When the etch step (*Si)GeCl3 + *Si-Cl → *Si-*Si + GeCl4(g), where the two that stay were already bonded before the step (GeCl4 leaving, with a neighbour's Cl; once the site has reacted with 2 Cl2; Ge in place of the reacting Si atom) on Cl-terminated Si(100)-(2×1), one Cl per dimer atom (A = 1.18 nm² per surface cell) is calculated with HSE06-D3(BJ)//r²SCAN+rVV10 with a ωB97M-V cluster correction (remark: r2SCAN+rVV10 missed its lab check on desorption; a better way to the gas may need less; includes the strain of a crowded layer), the energy change on desorption of the gaseous product is 0.40 eV.

When the reaction N-H* + GaMe3 → N-GaMe2* + CH4 (first ligand exchange) on (10-10) surface of AlN with one NH2 group on each outermost aluminum atom and one hydrogen atom on each outermost nitrogen atom (lateral cell size 0.93 nm²) is calculated with RPBE//r²SCAN+rVV10 (remark: not checked against measurements; includes a rearrangement after desorption), the energy required to desorb the gaseous product is -0.28 eV.